Computed values

- GaAsP2 [Cm], two-dimensional structure, 1-layer slab: PBE+D3(BJ) (remark: doubtful) VBM depth below vacuum 5.45 eV
- ordered AlP0.5As0.5 [Pmn21], (110)-oriented surface, 13.6 Å thin film: PW91 (remark: doubtful: it includes the strain energy of another functional's geometry) surface energy 0.71 J/m2
- Al3InMg2O8 [Cm], neutral O monovacancy (V_O) (site 7 of 8), 56-atom supercell, referenced to the pure elements: PBE+D3(BJ) (remark: doubtful: it includes the strain energy of another functional's geometry) E_f 6.43 eV
- RuCo2 [P-3m1], (0001) surface, 6.2 Å film: vdW-DF-C09 density of states N(E) averaged over approximately EF ± 0.2 eV 1.654 states/eV per atom, spin polarisation in the vicinity of the Fermi level -24.58 %, maximum site-projected spin moment 1.349 μ_B
- wurtzite magnesia, substitutional Al impurity at the Mg site (Al_Mg), on 1 of 18 sublattice sites: DFT (PBEsol) a-axis lattice constant 3.290 Å, lattice constant c 5.076 Å, average distance from the dopant site to its 4 nearest neighbors 1.812 Å, relative variation of the volume per atom 0.561 %
- HfMo2 [Fd-3m], neutral Mo-on-Hf antisite, 24-atom cell: DFT (PBEsol) density of states N(E) averaged over approximately EF ± 0.4 eV 0.638 states/eV per atom
- ordered AlP0.5Sb0.5 [R3m], (11-20)-oriented surface, 10.3 Å thin film: r²SCAN+D3(BJ) theoretical energy gap 0.74 eV
- BiSbTe3, sheet, under +0.8% of biaxial strain in its plane: DFT (PBE) VBM depth below vacuum 5.14 eV
- TiSi2C3 [P63mc], substitutional N impurity at the C site (N_C) (next to 1 Si and 3 Ti), dopant: N, 16.7%: TPSS (remark: doubtful) total spin magnetic moment of the cell 0.500 μ_B, maximum site-projected spin moment 0.211 μ_B
- AgAu5 [C2/m], (100)-oriented surface, 21.5 Å thin film: DFT-LDA density of states N(E) averaged over approximately EF ± 0.2 eV 0.310 states/eV per atom
- GaZnPtSr [R3m], (11-20)-oriented surface, 6.5 Å thin film: DFT (PBEsol) surface energy 0.95 J/m2
- WMoSe4, neutral W vacancy in a sheet, 36-atom cell: DFT (PBE) theoretical largest Eg near the Fermi energy 0.851 eV, theoretical HOMO-LUMO energy gap ΔEHL 0.000 eV
- SnHf2GeO8 [P2]: r²SCAN+rVV10 (remark: doubtful: it includes the strain energy of another functional's geometry) enthalpy of mixing ΔH_mix from the P2 end members SnGe3O8 and SnHf3O8 17.05 meV atom⁻¹
- ordered Hf0.5Ti0.5O2 [Pmn21], (100)-oriented surface, 7.8 Å thin film: DFT (PBE) VBM depth below vacuum 7.45 eV
- cubic aluminum arsenide: HSE06@PBE theoretical largest Eg near the Fermi energy 2.092 eV, theoretical HOMO-LUMO energy gap ΔEHL 2.092 eV [experimental value: band gap = 2.2 eV (0 K)]
- ordered Hf0.5Zr0.5N [Pm], substitutional C impurity at the N site (C_N) (site 1 of 6), on 1 of 12 sublattice sites: r2SCAN meta-GGA (remark: doubtful) substitution energy 1.19 eV